Calculated properties

crystal	symmetry	system	functional	specific surface energy [J m⁻²]
NaBi	P4/mmm	(110) surface, 7.3 Å film	PBE	0.4